Simulation summary

| formula | symmetry | system | measured | theory | compression modulus [GPa] |
|---|---|---|---|---|---|
| Fe6PtNi | P-6m2 | - | - | EAM (force field) | 142 |
| lanthanum cadmium germanide (LaCd2Ge2) | P-3m1 | - | - | PET-OMat-S (machine-learned potential) | 56 |
| indium aluminum sulfide (InAlS3) | C2/m | - | - | MACE-MPA-0 (machine-learned potential) | 61 |
| AlGa2P2As | Imm2 | - | - | GFN1-xTB (tight binding) | 64 |
| In3Al3N4P2 | Cm | - | - | PET-OMat-S (machine-learned potential) | 108 |
| H4NBr phase IV | - | - | H4NBr (solid, Pm-3m): bulk modulus 16.7 GPa (single crystal, 280 K, from single-crystal elastic constants, cubic) | LDA | 30 |
| tantalum ruthenium selenide (TaRuSe4) | P21/c | - | - | MACE-MPA-0 (machine-learned potential) | 135 |
| Nb5C2N3 | R-3m | - | - | PET-OMat-S (machine-learned potential) | 278 |
| BiSbTe3 | Cm | 41% unlike-species pairs, Cm ordering | - | PET-OMat-S+D3(BJ) (machine-learned potential) | 36 |
| SnHg2SeTe2 | P-3m1 | - | - | PET-OMat-S (machine-learned potential) | 43 |
| gallium aluminum phosphide (GaAl4P5) | Imm2 | - | - | GFN1-xTB (tight binding) | 67 |
| lead zinc telluride (Pb6ZnTe7) | R-3m | - | - | GFN1-xTB (tight binding) | 83 |